Computed values

HfCoAl5 in P4/mmm; DFT (PBEsol); E_form: -0.4 eV atom⁻¹
Cs3SO4Cl in P-43m; SevenNet-l3i5 (machine-learned potential); E_form: -1.8 eV atom⁻¹
BaZnIn in P63/mmc; PET-OMAD-S (machine-learned potential); E_form: -0.3 eV atom⁻¹
CrRh2In in I4/mmm; rSCAN (remark: doubtful: it includes the strain energy of another functional's geometry); E_form: -0.3 eV atom⁻¹
MnFeGa in Pnma; N12 (remark: doubtful: it includes the strain energy of another functional's geometry); E_form: -0.2 eV atom⁻¹
KCdCO3F in P-6m2; DFT (LDA); E_form: -1.9 eV atom⁻¹
LaPtIn4Ga2 in P4/mmm; SCAN+rVV10 (remark: doubtful: it includes the strain energy of another functional's geometry); E_form: -0.6 eV atom⁻¹
AgCu8 in R-3; MACE-MPA-0 (machine-learned potential); E_form: 0.0 eV atom⁻¹
Au4Cu4Ge in I4/mmm; DFT (PBEsol); E_form: 0.0 eV atom⁻¹
AgSbSe in Pnma; SG4; E_form: 0.0 eV atom⁻¹
CaY3In8 in R3m; DFT (r2SCAN); E_form: -0.5 eV atom⁻¹
TlRbSn2O3 in R-3m; hybrid DFT (HSE06); E_form: -1.2 eV atom⁻¹
In4SnC2S in P-6m2; DFT (r2SCAN); E_form: 0.4 eV atom⁻¹
In4SSeTe4 in Cm; r2SCAN+D3(BJ); E_form: -0.5 eV atom⁻¹
ordered Ge1.25Si1.75C in Pm; hybrid DFT (HSE06) (remark: doubtful: it includes the strain energy of another functional's geometry); E_form: 0.3 eV atom⁻¹
InGa3PAs3 in Pmm2; hybrid DFT (HSE06) (remark: doubtful: it includes the strain energy of another functional's geometry); E_form: -0.4 eV atom⁻¹
C6H9TlF3NO in P21/c; r2SCAN+D3(BJ); E_form: -0.6 eV atom⁻¹
TaWRhNi5 in Amm2; MACE-MPA-0 (machine-learned potential); E_form: -0.2 eV atom⁻¹
HfTiW2Si4 in Pmmm; DFT (LDA) (remark: doubtful: it includes the strain energy of another functional's geometry); E_form: -0.2 eV atom⁻¹
TlRuCrO6 in P-31m; TM (remark: doubtful: it includes the strain energy of another functional's geometry); E_form: -1.2 eV atom⁻¹
SrYAuS3 in C2/m; MACE-MPA-0+D3(BJ) (machine-learned potential); E_form: -1.7 eV atom⁻¹
ScO2 in P42/mnm; hybrid DFT (HSE06); E_form: -2.4 eV atom⁻¹
Cd2AlIn3Se8 in R-3m; r2SCAN+rVV10; E_form: -0.8 eV atom⁻¹
CaIn2GeO6 in R3, R3 ordering, 60% unlike pairs; DFT (PBEsol); E_form: -1.9 eV atom⁻¹